We ran r²SCAN+D3(BJ) on CuNCO [No. 11] and found that its lowest optical phonon at the zone centre (negative if imaginary) is 56.62 cm⁻¹.
We ran PBE0 on Ga5As4Sb [R3m] and found that its computed smallest direct gap is 1.051 eV.
When AlCuNiZr [No. 216] is calculated with MACE-MPA-0 (machine-learned potential), the shear modulus (Hill average) is 49.70 GPa, the Young's modulus (Hill average) is 133.7 GPa, the elastic constant C11 is 189.8 GPa, the elastic constant C12 is 120.6 GPa, the elastic constant C44 is 63.38 GPa and the Poisson's ratio (Hill average) is 0.345.
When MgOBr [No. 12] is calculated with r²SCAN+D3(BJ), the lowest optical phonon at the zone centre (negative if imaginary) is -175.9 cm⁻¹.